Calculated properties

Crystal	Space group	System	Method	Remark	Result	lab value
BiPbSe₂F	P4/nmm, #129	lattice fixed to that of BaBiSe₂F	DFT-r2SCAN	-	optical transition energy (median) 2.298 eV	-
D1a Ni₄W	-	-	DFT-PBEsol	-	formation enthalpy -0.13 eV/atom	-
ScBiS3	P21/m	-	DFT-r2SCAN	-	V/N 26.0 Å3/atom	-
AlCr₂TiC₂	P6₃/mmc, #194	-2% [0001] uniaxial strain	DFT-PBEsol	-	V/N 10.5 Å3/atom	-
InAg₃Sb₂	Cmcm, #63	-	PET-OMAD-S (machine-learned potential)	-	bulk modulus B_0 69 GPa	-
InCoMn₂	F-43m, #216	ε_biax = +1.2% in the (001) plane	DFT-PBEsol	doubtful	ρ_calc 8.807 g/cm^3; mean nearest-neighbor separation 2.590 Å; d_min(Co–first shell) 2.590 Å; d_max from Co to its first coordination shell 2.590 Å; strain perpendicular to the (001) plane -1.549 %	-
GaPd₂	C2/m, #12	-	DFT-HSE06	-	D(E) averaged from about 0.2 eV below to about 0.2 eV above E_F 0.235 states/eV per atom	-
Al₄Ga₂AsP₅	P3m1, #156	-	DFT-PBEsol	-	aggregate shear-wave velocity V_S 3.831 km/s; Debye temperature from elastic constants 461.7 K	-
Ir₂C	Pnnm, #58	-	DFT (LDA)	-	calculated band-gap energy 0.00 eV	-
Zn₃Ta	P-6m2, #187	-	PET-OMat-S (machine-learned potential)	-	min. optical phonon freq. at Γ (imag. as negative) 58.50 cm-1	-
MnAu2Al	Pmmm	on the lattice of MnAu2Ga	DFT-PBEsol	-	magnetic moment per atom 0.00 μ_B/atom	unstrained MnAu2Al (L21, Fm-3m): saturation moment per atom 1.05 μB (spontaneous magnetisation at 4.2 or 5 K)
NiPtAgCuRu4	Pmm2	-	DFT-r2SCAN	-	V/N 13.6 Å3/atom	-